formula, space group, method, plasma frequency [eV], Fermi-surface rms average of v_F [×10⁵ m/s], bulk resistivity × electron mean free path [×10⁻¹⁶ Ω m²], lowest free-carrier plasma energy [eV], maximum plasma frequency [eV], electrical resistivity times electron mean free path (ρ·λ) for transport along the best axis [×10⁻¹⁶ Ω m²]
Sr2Au7Ga, P-4m2, r2SCAN, 4.46, 6.82, 17.8, 4.33, 4.71, 16.0